Calculated properties

Calculations on the elementary step cyclo[CH₂CH₂CH₂CH₂CH₂]* → cyclo[CH₂CH₂CH₂CH₂CH]* + H* on the Al/Ni-terminated NiAl(110) surface with harmonic transition-state theory on RPBE//rev-vdW-DF2 (remark: the reactant is unbound in this method, so this means little) yield a log10 of the forward rate constant in s⁻¹ (200 °C) of -4.0, a log10 of the forward rate constant in s⁻¹ (300 °C) of -1.2 and a log10 of the forward rate constant in s⁻¹ (400 °C) of 0.8.